Calculated properties

compound, system, method, remark, zinc-67 quadrupolar coupling C_Q [MHz]
melt-quenched amorphous InGaZnO4 (quench rate 270 K/ps), "Zn atom (bonded to 4 O; 2.70 Å from the defect) at interstitial H (charge -1; as a hydroxyl; nearest metals Zn at 2.4 Å, Ga at 2.4 Å, Ga at 2.5 Å, In at 2.7 Å and Zn at 2.7 Å)", HSE06 on r²SCAN geometries, "such values missed their lab check; a learned potential made the glass; the structure isn't a minimum in HSE06; it may ionize in a larger cell; metals trap two of the electrons, and in HSE06 such forms are almost never as stable as charge +1", 15.6